First-principles data

Within HSE06, CrTi$_2$ZrN$_4$ (space group I4/mmm, tetragonal) is found to have a max. atomic spin moment m$_s$ of 3.072 μ_B.